Computed values

## GaN(0001) with 75% of the surface Ga atoms terminated by NH₂ and 25% by NH₃, after adsorption of 7.6 HCl/nm², lateral cell area of 1.05 nm²
RPBE//r2SCAN+rVV10 results
remark: a rebuilt layer, which a real surface needn't reach; the polar slab has an unscreened field
vacuum level shift relative to the unmodified surface, referenced to the electrostatic potential deep in the slab: 0.56 eV

## tetragonal SrTiO₃(001) with SrO termination, initially bare, after exchange of 2.5 O/nm², each for 2 Br, lateral cell area of 1.21 nm²
r2SCAN+rVV10 results
remark: a rebuilt layer, which a real surface needn't reach
vacuum level shift relative to the unmodified surface, referenced to the electrostatic potential deep in the slab: 3.28 eV